crystal; symmetry; system; functional; remark; result
Hf₂PdAu; Fm3̄m; -; PBEsol; -; minimum optical phonon frequency ω_min at the Γ point (imaginary modes negative) 49.99 cm⁻¹
AgAlSnS₄; I4̄; -; SevenNet-l3i5 (machine-learned potential); -; minimum optical phonon frequency ω_min at the Γ point (imaginary modes negative) 54.16 cm⁻¹
SeOF2; P21/m; -; PBEsol+D3; doubtful: it relaxed to a cell whose proportions differ from the given one's by over 8%; minimum optical phonon frequency ω_min at the Γ point (imaginary modes negative) 69.40 cm⁻¹
HfSn₄Se₁₀; P3̄m1; -; rVV10; -; minimum optical phonon frequency ω_min at the Γ point (imaginary modes negative) 12.26 cm⁻¹
Heusler NbCo₂Al; -; shear strain of +3% between the [001] and [110] directions; PBEsol; -; minimum optical phonon frequency ω_min at the Γ point (imaginary modes negative) 203.3 cm⁻¹
WN₂; P6̄m2; -1.2% equibiaxial strain in (101̄0); PBEsol; -; "minimum optical phonon frequency ω_min at the Γ point (imaginary modes negative) 574.4 cm⁻¹; relative permittivity εr (electronic contribution, averaged over directions) 13.40; long-wavelength index of refraction (isotropic average) 3.661"
Hf₃SiC; Cmcm; -; r2SCAN; -; minimum optical phonon frequency ω_min at the Γ point (imaginary modes negative) 96.47 cm⁻¹
Ba₂Au₃; R3̄m; -; HSE06; -; minimum optical phonon frequency ω_min at the Γ point (imaginary modes negative) 38.84 cm⁻¹
CaAg2P; Cm; -; r2SCAN; -; minimum optical phonon frequency ω_min at the Γ point (imaginary modes negative) 48.38 cm⁻¹
TiRu₂IrAl₂; Cmmm; -; PET-OMat-S (machine-learned potential); -; minimum optical phonon frequency ω_min at the Γ point (imaginary modes negative) 118.2 cm⁻¹
KNaZnTe₂; I4̄m2; -; PBEsol; -; minimum optical phonon frequency ω_min at the Γ point (imaginary modes negative) 55.78 cm⁻¹
NaRhTe2; P-3m1; -; PBEsol; doubtful; minimum optical phonon frequency ω_min at the Γ point (imaginary modes negative) 126.8 cm⁻¹